Crystal, Space group, Case, Method, Remark, Result
Mn-Ni compound MnNi5, "P4/mmm, tetragonal", -, DFT-PBEsol, not the ground state, K_0 201 GPa
Tl2CdZnF6, P4/mmm, "+2.4% biaxial strain in the (001) plane, other dimensions held", SevenNet-0 (machine-learned potential), -, energy difference ΔE with respect to the unstrained lattice 7.539 meV atom⁻¹; ⟨σ_∥⟩ (tension positive) 2.855 GPa
cobalt nitride (Co8N), "Fm-3m, cubic", in the Mn8N lattice, DFT-PBEsol, -, magnetization M 1.24 μB/atom
lithium strontium copper fluoride (LiSrCuF6), "P312, trigonal", "+2.25% uniaxial deformation along [1-100], cell otherwise fixed", DFT-PBEsol, -, magnetization M 0.22 μB/atom
WVCN, "P3m1, trigonal", -0.8% uniaxial strain parallel to [11-20], DFT (r2SCAN), -, calculated electronic band gap 0.00 eV
AlBN2, "Cm, monoclinic", at 4.5 GPa, r²SCAN+rVV10, -, longest N–neighbour distance in the first coordination sphere 1.502 Å; relative change in volume ΔV/V_0 -1.961 %
Ba-Zn-Sn compound Ba2ZnSn, "Fm-3m, cubic", -, PBEsol+D3(BJ), -, K_0 32 GPa
Ta-Mo compound TaMo7, "Im-3m, cubic", -, DFT-PBEsol, -, average DOS within approximately ±0.2 eV of the Fermi level 0.598 states/eV per atom; modulus of rigidity (Hill average) 129.7 GPa; Hill-averaged Young's modulus 335.9 GPa; single-crystal elastic constant C11 496.2 GPa; single-crystal elastic constant C12 161.3 GPa; single-crystal elastic constant C44 109.2 GPa